Calculated properties

With HSE06 on r²SCAN geometries, we obtain for an O atom (bonded to 1 Ga and 3 Zn at 1.85 to 2.21 Å) in amorphous indium gallium zinc oxide with an atomic ratio of In:Ga:Zn = 1:2:1 (pristine, quenched model 8) (remark: such values missed their lab check; a learned potential made the glass) a quadrupole coupling C_Q of ¹⁷O of -2.99 MHz.
With DFT-r2SCAN, we obtain for an O atom (bonded to 2 Ga and 1 Zn; 2.60 Å from the defect) at an O vacancy holding two H (charge 0; as two H on metals; the missing O was bonded to 2 In and 2 Zn; nearest metals In at 2.2 Å, In at 2.2 Å, Zn at 2.4 Å, Zn at 3.1 Å and Zn at 3.1 Å) in amorphous indium gallium zinc oxide with an atomic ratio of In:Ga:Zn = 2:1:3 (remark: such values missed their lab check; a learned potential made the glass) a quadrupole coupling C_Q of ¹⁷O of 6.05 MHz and a field-gradient asymmetry η of 0.65.
Calculations on an O atom (bonded to 1 Ga and 3 Zn; 3.75 Å from the defect) at an O vacancy (charge 0; the missing O was bonded to 1 Ga and 3 Zn; nearest metals Zn at 1.4 Å, Zn at 1.8 Å, Zn at 2.1 Å, Ga at 2.2 Å and Ga at 3.5 Å) in amorphous gallium-zinc oxide (1:1 Ga:Zn) with DFT-r2SCAN (remark: such values missed their lab check; a learned potential made the glass) yield a quadrupole coupling C_Q of ¹⁷O of -3.14 MHz and a field-gradient asymmetry η of 0.89.
Calculations on an O atom (bonded to 1 Ga and 3 Zn at 1.84 to 2.32 Å) in amorphous Ga-Zn oxide (Ga:Zn = 1:5) (defect-free, quenched sample 3) with DFT-r2SCAN (remark: such values missed their lab check; a learned potential made the glass) yield a quadrupole coupling C_Q of ¹⁷O of 4.27 MHz and a field-gradient asymmetry η of 0.44.
Calculations on an O atom (bonded to 4 Zn at 1.94 to 2.13 Å) in amorphous indium-zinc oxide (1:3 In:Zn) (pristine, quenched model 5) with HSE06 on r²SCAN geometries (remark: such values missed their lab check; a learned potential made the glass) yield a quadrupole coupling C_Q of ¹⁷O of 1.13 MHz.
Calculations on an O atom (bonded to 1 Ga and 2 Zn at 1.80 to 1.96 Å) in amorphous In-Ga-Zn oxide (In:Ga:Zn = 2:1:2) (defect-free, quenched sample 6) with HSE06 on r²SCAN geometries (remark: such values missed their lab check; a learned potential made the glass) yield a quadrupole coupling C_Q of ¹⁷O of 4.35 MHz.
With HSE06 on r²SCAN geometries, we obtain for an O atom (bonded to 3 In and 1 Zn; 2.77 Å from the defect) at interstitial H (charge -1; as H on metal; nearest metals In at 1.8 Å, In at 2.0 Å, Zn at 2.9 Å, Zn at 3.1 Å and In at 3.4 Å) in amorphous indium-zinc oxide (2:1 In:Zn) (remark: such values missed their lab check; a learned potential made the glass; usually not the lowest form at this charge) a quadrupole coupling C_Q of ¹⁷O of 1.60 MHz.
Calculations on an O atom (bonded to 2 In and 1 Ga; 2.75 Å from the defect) at interstitial H (charge +1; as a hydroxyl; nearest metals Ga at 2.2 Å, In at 2.6 Å, In at 3.0 Å, Ga at 3.1 Å and In at 3.2 Å) in amorphous indium-gallium oxide (3:1 In:Ga) with LAK on r²SCAN geometries (remark: such values missed their lab check; a learned potential made the glass) yield a quadrupole coupling C_Q of ¹⁷O of 4.74 MHz.
Calculations on an O atom (bonded to 2 Ga and 1 Zn; 2.67 Å from the defect) at an O vacancy (charge +2; the missing O was bonded to 3 Ga; nearest metals Ga at 2.5 Å, Ga at 3.3 Å, Zn at 3.3 Å, Zn at 3.4 Å and Ga at 3.5 Å) in amorphous gallium-zinc oxide (2:1 Ga:Zn) with HSE06 on r²SCAN geometries (remark: such values missed their lab check; a learned potential made the glass; includes a lasting rearrangement of the glass) yield a quadrupole coupling C_Q of ¹⁷O of 5.92 MHz.
With LAK on r²SCAN geometries, we obtain for an O atom (bonded to 3 Ga; 2.76 Å from the defect) at an O vacancy (charge 0; the missing O was bonded to 3 Ga; nearest metals Ga at 1.6 Å, Ga at 1.7 Å, Ga at 2.1 Å, Zn at 2.8 Å and Ga at 3.0 Å) in amorphous Ga-Zn oxide (Ga:Zn = 5:1) (remark: such values missed their lab check; a learned potential made the glass) a quadrupole coupling C_Q of ¹⁷O of 3.70 MHz.
Calculations on an O atom (bonded to 3 Zn at 1.86 to 1.87 Å) in amorphous Ga-Zn oxide (Ga:Zn = 1:2) (defect-free, quenched sample 3) with DFT-r2SCAN (remark: such values missed their lab check; a learned potential made the glass) yield a quadrupole coupling C_Q of ¹⁷O of 3.95 MHz and a field-gradient asymmetry η of 0.32.
Calculations on an O atom (bonded to 1 In, 1 Ga and 2 Zn; 3.76 Å from the defect) at an O vacancy holding one H (charge -1; as H on metal; the missing O was bonded to 1 In, 1 Ga and 1 Zn; nearest metals Ga at 1.5 Å, Zn at 1.7 Å, In at 2.3 Å, Zn at 3.0 Å and Zn at 3.3 Å) in low-density a-InGaZnO₄ (ρ = 5.24 g/cm³) with LAK on r²SCAN geometries (remark: such values missed their lab check; a learned potential made the glass; it may ionize in a larger cell; metals trap two of the electrons, and in HSE06 such forms are almost never as stable as charge +1) yield a quadrupole coupling C_Q of ¹⁷O of -2.94 MHz.
Calculations on an O atom (bonded to 1 Ga and 2 Zn; 3.95 Å from the defect) at an O vacancy holding one H (charge +1; as H on metal; the missing O was bonded to 1 Ga and 3 Zn; nearest metals Ga at 1.7 Å, Zn at 2.0 Å, Zn at 2.1 Å, Zn at 2.6 Å and Zn at 3.4 Å) in amorphous indium gallium zinc oxide with an atomic ratio of In:Ga:Zn = 1:3:6 with LAK on r²SCAN geometries (remark: such values missed their lab check; a learned potential made the glass) yield a quadrupole coupling C_Q of ¹⁷O of 5.03 MHz.
With HSE06 on r²SCAN geometries, we obtain for an O atom (bonded to 2 In, 1 Ga and 1 Zn; to 2 Ga and 1 Zn without the defect; 2.53 Å from the defect) at interstitial H (charge -1; as H on metal; nearest metals Ga at 1.6 Å, Zn at 1.8 Å, Ga at 3.1 Å, In at 3.2 Å and Ga at 3.3 Å) in amorphous indium gallium zinc oxide with an atomic ratio of In:Ga:Zn = 1:3:2 (remark: such values missed their lab check; a learned potential made the glass; usually not the lowest form at this charge) a quadrupole coupling C_Q of ¹⁷O of 2.64 MHz.
Calculations on an O atom (bonded to 1 In and 2 Ga; 3.34 Å from the defect) at interstitial H (charge -1; as a hydroxyl; nearest metals Ga at 2.5 Å, In at 2.7 Å, In at 2.8 Å, In at 3.2 Å and Ga at 3.2 Å) in amorphous indium gallium zinc oxide with an atomic ratio of In:Ga:Zn = 1:4:1 with HSE06 on r²SCAN geometries (remark: such values missed their lab check; a learned potential made the glass; metals trap two of the electrons, and in HSE06 such forms are almost never as stable as charge +1; the sign means little, as η is near 1) yield a quadrupole coupling C_Q of ¹⁷O of 5.10 MHz.
With DFT-r2SCAN, we obtain for an O atom (bonded to 3 In and 1 Ga; 3.51 Å from the defect) at interstitial H (charge -1; as H on metal; nearest metals Ga at 1.5 Å, Ga at 2.5 Å, Ga at 2.7 Å, In at 2.9 Å and In at 3.2 Å) in amorphous indium gallium zinc oxide with an atomic ratio of In:Ga:Zn = 2:3:1 (remark: such values missed their lab check; a learned potential made the glass; usually not the lowest form at this charge) a quadrupole coupling C_Q of ¹⁷O of 2.14 MHz and a field-gradient asymmetry η of 0.62.
With LAK on r²SCAN geometries, we obtain for an O atom (bonded to 3 In and 1 Ga; 3.50 Å from the defect) at interstitial H (charge -1; as a hydroxyl; nearest metals In at 2.4 Å, Ga at 2.4 Å, In at 2.6 Å, In at 2.6 Å and In at 3.1 Å) in amorphous indium-gallium oxide (2:1 In:Ga) (remark: such values missed their lab check; a learned potential made the glass; metals trap two of the electrons, and in HSE06 such forms are almost never as stable as charge +1; includes a lasting rearrangement of the glass) a quadrupole coupling C_Q of ¹⁷O of 1.71 MHz.
With HSE06 on r²SCAN geometries, we obtain for an O atom (bonded to 4 In at 2.07 to 2.40 Å) in amorphous In-Zn oxide (In:Zn = 5:1) (defect-free, quenched sample 5) (remark: such values missed their lab check; a learned potential made the glass) a quadrupole coupling C_Q of ¹⁷O of 2.02 MHz.
With HSE06 on r²SCAN geometries, we obtain for an O atom (bonded to 2 In and 1 Ga; 2.68 Å from the defect) at an O vacancy holding one H (charge -1; as H on metal; the missing O was bonded to 1 In and 2 Ga; nearest metals Ga at 1.7 Å, In at 2.0 Å, Ga at 3.0 Å, Ga at 3.5 Å and Ga at 3.5 Å) in amorphous indium-gallium oxide (1:1 In:Ga) (remark: such values missed their lab check; a learned potential made the glass; it may ionize in a larger cell; metals trap two of the electrons, and in HSE06 such forms are almost never as stable as charge +1; includes a lasting rearrangement of the glass) a quadrupole coupling C_Q of ¹⁷O of 4.97 MHz.
Calculations on an O atom (bonded to 3 In and 1 Ga; 3.56 Å from the defect) at interstitial H (charge -1; as H on metal; nearest metals Ga at 1.7 Å, In at 2.1 Å, Ga at 2.5 Å, Ga at 3.1 Å and Ga at 3.4 Å) in amorphous indium-gallium oxide (1:2 In:Ga) with LAK on r²SCAN geometries (remark: such values missed their lab check; a learned potential made the glass; usually not the lowest form at this charge) yield a quadrupole coupling C_Q of ¹⁷O of -2.24 MHz.
With LAK on r²SCAN geometries, we obtain for an O atom (bonded to 2 In and 2 Zn; 3.25 Å from the defect) at interstitial H (charge +1; as a hydroxyl; nearest metals In at 2.5 Å, Ga at 2.6 Å, Zn at 2.6 Å, In at 2.6 Å and In at 2.7 Å) in amorphous indium gallium zinc oxide with an atomic ratio of In:Ga:Zn = 3:1:1 (remark: such values missed their lab check; a learned potential made the glass) a quadrupole coupling C_Q of ¹⁷O of 2.27 MHz.
With HSE06 on r²SCAN geometries, we obtain for an O atom (bonded to 3 Ga; 3.82 Å from the defect) at interstitial H (charge +1; as a hydroxyl; nearest metals Ga at 2.3 Å, In at 2.4 Å, Ga at 2.5 Å, In at 2.7 Å and Ga at 2.8 Å) in amorphous indium-gallium oxide (1:5 In:Ga) (remark: such values missed their lab check; a learned potential made the glass) a quadrupole coupling C_Q of ¹⁷O of 5.79 MHz.
Calculations on an O atom (bonded to 4 In; 2.62 Å from the defect) at an O vacancy holding one H (charge +1; as H on metal; the missing O was bonded to 4 In; nearest metals In at 2.1 Å, In at 2.1 Å, In at 2.4 Å, In at 2.5 Å and In at 3.5 Å) in a-In₂O₃ with DFT-r2SCAN (remark: such values missed their lab check; a learned potential made the glass; the sign means little, as η is near 1) yield a quadrupole coupling C_Q of ¹⁷O of -1.80 MHz and a field-gradient asymmetry η of 0.95.
Calculations on an O atom (bonded to 2 In and 2 Zn; 2.74 Å from the defect) at an O vacancy holding one H (charge -1; as H on metal; the missing O was bonded to 4 Zn; nearest metals Zn at 1.8 Å, Zn at 1.8 Å, Zn at 2.0 Å, Zn at 2.1 Å and Zn at 2.9 Å) in amorphous indium-zinc oxide (1:2 In:Zn) with HSE06 on r²SCAN geometries (remark: such values missed their lab check; a learned potential made the glass; it may ionize in a larger cell; metals trap two of the electrons, and in HSE06 such forms are almost never as stable as charge +1) yield a quadrupole coupling C_Q of ¹⁷O of 1.08 MHz.